Simulation summary

Calculations on Co2In5Sc2Zr2 [P2/m, monoclinic] with r²SCAN yield a max. atomic moment of 1.07 μB, a Js of 0.00 T, a magnitude of the spin polarization at the Fermi level of 0.00 % and an E(lowest non-FM order) − E(FM) of -23 meV per magnetic atom.

Calculations on cubic quadruple perovskite CdMn7O12 with r²SCAN yield a max. atomic moment of 3.36 μB and a magnitude of the spin polarization at the Fermi level of 100 %.